r²SCAN+rVV10 predicts that tetragonal BiNiO2F in P4mm has a bulk modulus of 96 GPa.

r²SCAN predicts that ScNiPt in Pnma has an E_form of -0.77 eV per atom.